First-principles data

With ωB97X-D3(BJ), we obtain for the reactant complex of the gas-phase ligand exchange MoBr4 + Si2H6 → MoHBr3 + SiH3SiH2Br (triplet) a Mo-Br bond length (bond that breaks during the reaction) of 2.39 Å, a molybdenum-bromine bond order from Mayer analysis for the bond that the reaction breaks of 1.10, a Si-H bond length (bond that breaks during the reaction) of 1.51 Å, a silicon-hydrogen bond order from Mayer analysis for the bond that the reaction breaks of 0.66, a Mo–H separation for the bond created by the reaction of 1.96 Å and a Mayer bond order (MBO) of the Mo–H bond created during the reaction of 0.25.